Q: What does r²SCAN+D3(BJ) give for triclinic AgAuBr₂Cl₂ in P1̄?
A: The density is 5.696 g/cm³, the mean distance to the nearest neighbour is 2.427 Å, the lattice constant a is 4.114 Å, the lattice constant b is 6.695 Å, the lattice constant c is 12.02 Å and the mean distance from Cl to its nearest neighbour is 2.315 Å.

Q: What does r²SCAN give for CsBaGaCl6 in P312?
A: The density is 2.748 g/cm³, the mean distance to the nearest neighbour is 2.589 Å, the lattice constant a is 7.313 Å, the lattice constant c is 7.211 Å and the mean distance from the Ba site to its 6 nearest neighbours is 3.059 Å.

Task: estimate the r²SCAN result for rhombohedral AlInSb₂ in R3m.
Answer: density 4.957 g/cm³, mean distance to the nearest neighbour 2.715 Å, lattice constant a 4.501 Å, lattice constant c 22.07 Å and shortest distance from In to another atom 2.795 Å

Task: estimate the rVV10 result for monoclinic BiS₆Sb₃ in Pm.
Answer: density 4.904 g/cm³, mean distance to the nearest neighbour 2.659 Å, lattice constant a 7.075 Å, lattice constant b 3.982 Å, lattice constant c 9.516 Å and β of the conventional cell 104.5 °

Task: estimate the PBEsol result for monoclinic Co₃Nb₂Pd in C2.
Answer: density 9.774 g/cm³, mean distance to the nearest neighbour 2.589 Å, lattice constant a 4.526 Å, lattice constant b 8.101 Å, lattice constant c 4.519 Å and β of the conventional cell 105.9 °

Task: estimate the r²SCAN result for hexagonal PbSSeZn in P6₃mc.
Answer: density 5.635 g/cm³, mean distance to the nearest neighbour 2.511 Å, lattice constant a 4.054 Å, lattice constant c 15.89 Å and mean distance from the Pb site to its 4 nearest neighbours 2.897 Å

Q: What does r²SCAN give for orthorhombic AsCa₂Cu₂Sb in Imma?
A: The density is 5.269 g/cm³, the mean distance to the nearest neighbour is 2.748 Å, the lattice constant a is 6.093 Å, the lattice constant b is 6.119 Å, the lattice constant c is 13.66 Å and the mean distance from As to its 4 nearest neighbours is 2.560 Å.

Q: What does r²SCAN give for Cu in Im-3m?
A: The density is 9.165 g/cm³, the mean distance to the nearest neighbour is 2.464 Å, the lattice constant a is 2.845 Å and the shortest distance from Cu to another atom is 2.464 Å.
Measurements on Cu (fc cubic, Fm-3m) find a density of 8.96 g/cm³ (293 K).

Task: estimate the r²SCAN result for tetragonal As₂AuCu₅ in I4/mmm.
Answer: density 5.711 g/cm³, mean distance to the nearest neighbour 2.288 Å, lattice constant a 6.405 Å, lattice constant c 9.419 Å, mean distance from Cu to its 2 nearest neighbours 2.266 Å and mean distance from Au to its 2 nearest neighbours 2.447 Å

Q: What does r²SCAN give for CsSrP in R-3m?
A: The density is 3.440 g/cm³, the mean distance to the nearest neighbour is 3.197 Å, the lattice constant a is 5.758 Å, the lattice constant c is 25.38 Å and the mean distance from the Cs site to its 6 nearest neighbours is 3.492 Å.

Q: What does HSE06 give for cubic Cl₆Cs₂KLu in Fm3̄m?
A: The density is 3.277 g/cm³, the mean distance to the nearest neighbour is 2.906 Å, the lattice constant a is 11.20 Å and the mean distance from the Lu site to its 6 nearest neighbours is 2.588 Å.
In the lab, Cl6Cs2KLu (Fm-3m) shows a = 11.027 Å (elpasolite (cubic K2NaAlF6 type), powder X-ray diffraction).

Task: estimate the HSE06 result for Cs2NaIrO6 in Fm-3m.
Answer: density 5.769 g/cm³, mean distance to the nearest neighbour 2.161 Å, lattice constant a 8.726 Å and mean distance from the Na site to its 6 nearest neighbours 2.523 Å